{"compound": "NaPb2Tm", "space_group": "No. 123", "method": "r²SCAN", "remark": "4f moments left out", "net spin moment [Bohr magnetons per atom]": 0.04}